First-principles data

tetragonal Ni6SnSe2(100) surface (space group No. 107) (7.3 Å thick) was studied in SOGGA (remark: doubtful: it includes the strain energy of another functional's geometry), where its surface energy per unit area equals 1.5 J/m2.

tetragonal CuInSn2(110) surface (space group No. 123) (4.5 Å thick) was studied in r2SCAN, where its surface energy per unit area equals 0.4 J/m2.

Within r2SCAN, rhombohedral PtPdAgB(11-20) surface (space group No. 160) (4.6 Å thick) is found to have a surface energy per unit area of 1.5 J/m2.

Within r2SCAN, tetragonal Y3Co2Zn(110) surface (space group No. 123) (9.4 Å thick) (remark: doubtful: it includes the strain energy of another functional's geometry) is found to have a surface energy per unit area of 1.4 J/m2.

cubic TiCu2Ga(110) surface (space group No. 225) (4.2 Å thick) was studied in r2SCAN+D3(BJ)-ATM, where its surface energy per unit area equals 1.9 J/m2.

Within HSE06, tetragonal TiNiGe2(101) surface (space group No. 129) (10.1 Å thick) (remark: doubtful: it includes the strain energy of another functional's geometry) is found to have a surface energy per unit area of 1.6 J/m2.

Within r2SCAN, tetragonal Nb2PdSi2(100) surface (space group No. 127) (12.8 Å thick) is found to have a surface energy per unit area of 2.5 J/m2.

The (100) surface of Ga4GeSb2Te (space group I-42m) (9.0 Å film) was studied in HSE06, where its surface energy per unit area equals 0.8 J/m2.

tetragonal ScHf2Si2(100) surface (space group No. 127) (3.5 Å thick) was studied in HSE03+SOC (remark: doubtful: it includes the strain energy of another functional's geometry), where its surface energy per unit area equals 2.3 J/m2.

Within SevenNet-l3i5 (machine-learned potential), the (100) surface of Zr2PdGe2 (space group P4/mbm) (13.2 Å film) is found to have a surface energy per unit area of 1.5 J/m2.

The (11-20) surface of RuTlF6 (space group R-3m) (3.8 Å film) was studied in SevenNet-0 (machine-learned potential), where its surface energy per unit area equals 0.1 J/m2.

orthorhombic MgCd2SSe2(010) surface (space group No. 36) (10.9 Å thick) was studied in MACE-MPA-0 (machine-learned potential), where its surface energy per unit area equals 0.3 J/m2.